First-principles data

Task: estimate the DFT-PBEsol result for Mn on a Ru site at the Σ9 (221)[1-10] symmetric tilt grain boundary of CsCl-structured RuAl (areal solute density 1/0.80 nm⁻²) (remark: not checked against measurements).
Answer: min E_seg vs. substitutional solute in bulk RuAl (E_seg < 0: segregation favored) -0.30 eV

Q: What does DFT-PBEsol give for Ni on the Al site at the coincidence interface between RuAl(110) and O-terminated α-quartz SiO2(0001) (interfacial solute density of one atom per 1.26 nm², 10:6 surface cells in coincidence at 0°, SiO2 side strained by 1.1% and -1%) (remark: not checked against measurements; an idealized interface, with no sites tried inside the SiO2; the partner has distorted; the interface was relaxed in a higher electronic state)?
A: The min E_seg vs. substitutional solute in bulk RuAl (E_seg < 0: segregation favored) is -0.40 eV.